compound  space group  system  functional  remark  result
EuGe2-type barium disilicide  -  -4.5% (0001) biaxial strain  PBE  -  DOS within ~0.2 eV of E_F 0.282 states/eV per atom; Fermi velocity averaged over the Fermi surface 5.552 10⁵ m/s; energy relative to the unstrained structure 45.60 meV per atom; average of the two in-plane principal stresses (tension taken as positive) -6.741 GPa
hafnium titanate  I4₁/amd  with the lattice vectors of HfSiO₄  PBEsol  without LO-TO splitting  maximum zone-center phonon frequency (no LO-TO splitting) 1059 1/cm
Cd₄Pb₂S₃Se₃  P3m1  -  r²SCAN  -  hole effective mass (harmonic mean over directions) 0.910 m_e
Co₂Te₃  R3̄  -  r²SCAN  -  magnetic moment 0.2 μ_B/atom
InGaS₂  R3m  with the lattice vectors of InGaSe₂  HSE06@PBE  -  calculated minimum direct energy gap 1.036 eV
CdHg2ZnTe4  Pmm2  -  PBE  -  G_H 14.49 GPa; Young's modulus E in the Hill approximation 38.35 GPa; isotropic Poisson ratio (VRH) 0.323; longitudinal wave speed c_L in a polycrystal 2.920 km s⁻¹; speed of sound (shear waves, polycrystal) 1.492 km s⁻¹; Debye temperature derived from elastic moduli 152.5 K
La₄PdCoO₈  C2/m  -  HSE06  -  magnetic moment 0.2 μ_B/atom
Ti₆GaBSb  P6̄  -1% [0001] uniaxial strain  PBE  -  mean lateral strain ε_lat 0.273 %